Simulation summary

We ran RPBE//rev-vdW-DF2 on the reaction 5/2 Mo(s) + CH3OH(g) → Mo2C(s) + 1/2 MoO2(s) + 2 H2(g) (remark: not checked against measurements) and found that its electronic energy of reaction is -0.63 eV, its reaction Gibbs energy at 200 °C with all gaseous species at partial pressures of 1 bar is -1.35 eV, its reaction Gibbs energy at 300 °C with all gaseous species at partial pressures of 1 bar is -1.41 eV and its reaction Gibbs energy at 400 °C with all gaseous species at partial pressures of 1 bar is -1.48 eV.

When the reaction pyridine → C5H4N* + H* (by C-H scission) on clean Cu(111) surface (10 Pa gas pressure, 0.88 nm² cell) is calculated with transition-state theory on r²SCAN+rVV10 (remark: this method missed its lab check on sticking probabilities; assumes that the H is carried off), the log10(r$_{net}$ / s⁻¹) per site at 150 °C, competing reactions neglected is 0.2, the log10(r$_{net}$ / s⁻¹) per site at 250 °C, competing reactions neglected is 0.2, the log10(r$_{net}$ / s⁻¹) per site at 350 °C, competing reactions neglected is 0.3 and the log10(r$_{net}$ / s⁻¹) per site at 450 °C, competing reactions neglected is 0.3.

When an H atom (neighbours In at 1.76 Å (which has 4 O); nearest O at 2.70 and 2.84 Å; H at 1.82 Å) at an O vacancy holding two H (charge +2; as one H on metal and a hydroxyl; the missing O was bonded to 3 In; nearest metals In at 2.1 Å, In at 2.2 Å, In at 2.9 Å, Zn at 3.5 Å and In at 3.6 Å) in amorphous InZnO_x (In/Zn = 1/5) is calculated with HSE06 on r²SCAN geometries (remark: such values missed their lab check, which had only other elements; a learned potential made the glass), the quadrupolar coupling C_Q(²H) is 0.052 MHz and the electric field gradient asymmetry parameter is 0.24.

We ran HSE06 hybrid DFT on LaAl$_{4}$ (I4/mmm, tetragonal) (r²SCAN geometry) and found that its ballistic conductance per unit area across the (001) plane is 0.646 ×10¹⁵ S/m², its ballistic conductance per unit area across the (100) plane is 0.518 ×10¹⁵ S/m², its ballistic conductance per unit area across the (110) plane is 0.524 ×10¹⁵ S/m², its ballistic conductance per unit area across the (101) plane is 0.531 ×10¹⁵ S/m² and its ballistic conductance per unit area across the (111) plane is 0.530 ×10¹⁵ S/m².

When F-adsorbed IrSi(011) (Si termination, axis order b < a < c) (surface cell area 1.57 nm²) is calculated with r²SCAN+rVV10//rev-vdW-DF2 (remark: not checked against measurements; the surface itself rearranges; lies above a mixture of thinner and denser layers in rev-vdW-DF2; may be far too high, as forms that rebuild the surface were set aside), the average formation energy per adsorbate at a coverage of 10.2 nm⁻², relative to gas-phase F$_{2}$ is -3.80 eV.

We ran DFT (PBEsol) on ScPdSi (Pnma, orthorhombic) (geometry optimized at the r²SCAN level, axis convention b < a < c) and found that its (ρ₀λ)_a, constant mean free path is 29.8 ×10⁻¹⁶ Ω m², its resistivity–mean free path product for transport along b, constant-λ approximation is 10.1 ×10⁻¹⁶ Ω m², its ρλ along the c axis at constant λ is 28.2 ×10⁻¹⁶ Ω m² and its ρ·λ (constant-MFP model, with ρ taken as 3/Tr σ) is 17.9 ×10⁻¹⁶ Ω m².

We ran r²SCAN+rVV10 on sphalerite-structure Al$_{0.67}$Sc$_{0.33}$N:Y (2.08 at.% of cations) (fully relaxed Al$_{31}$Sc$_{16}$YN$_{48}$ supercell, one special quasi-random structure) (remark: not checked against measurements) and found that its unit-cell parameter a is 4.549 Å.

We ran r²SCAN+rVV10 on zinc blende Al0.67Sc0.33N with Y on 12.5% of the cation sites (stress-free, one quasi-random Al26Sc16Y6N48 cell) (remark: not checked against measurements) and found that its unit-cell parameter a is 4.637 Å.

When F⁻-induced Si–O bond scission in Si(CH$_{3}$)$_{2}$(OH)–OSiH$_{3}$ (low-k SiCOH cluster model) in aqueous solution (associative attack at 1 molar etchant, with 3 more water molecules included explicitly) is calculated with B3LYP-D4/C-PCM (remark: this method missed its lab check), the Gibbs energy change at 25 °C on going from the structure at the foot of the ωB97M-V barrier to the one at its top is 92.3 kJ mol⁻¹.

When an O atom (bonded to 3 In and 1 Zn; 3.37 Å from the defect) at an O vacancy holding one H (charge -1; as H on metal; the missing O was bonded to 2 In and 1 Zn; nearest metals In at 1.6 Å, In at 1.8 Å, Zn at 2.2 Å, Zn at 2.6 Å and In at 3.4 Å) in low-density a-InGaZnO$_{4}$ (ρ = 5.24 g/cm³) is calculated with r2SCAN meta-GGA (remark: such values missed their lab check; a learned potential made the glass; metals trap two of the electrons, and in HSE06 such forms are almost never as stable as charge +1; the sign means little, as η is near 1), the oxygen-17 quadrupolar coupling C_Q is -3.48 MHz and the electric field gradient asymmetry parameter is 0.96.

We ran LAK ΔSCF on r²SCAN geometries on an Al atom (bonded to 5 O at 1.80 to 2.06 Å and 1 N at 2.06 Å; 2.1 Å into the amorphous Al2O3 from the electrode's outer plane) in a stack of TiN(001)–amorphous Al$_{2}$O$_{3}$–TiN(001) junction (remark: atoms' shifts narrowly missed their lab check; one small model of the interface; the stack has a lower, rebuilt form; the shift's zero is unsure by a few tenths of an eV; the frozen core made Al's shifts 12% off in test molecules) and found that its Al 2p binding energy shift relative to the average in amorphous Al$_{2}$O$_{3}$ at 3 to 5.5 Å from the metal is -0.98 eV.

We ran HSE06 on r²SCAN geometries on InAs:Sn (F-43m, [Sn] = 1.1×10²¹ cm⁻³, 6.25% of the In sublattice) (periodic impurity array (q = 0), undoped r2SCAN+rVV10 latt. params., w/o SOC) (remark: not checked against measurements) and found that its number of conduction electrons per impurity atom is 1 and its calculated E$_{g}$ (undoped host) is 0.377 eV.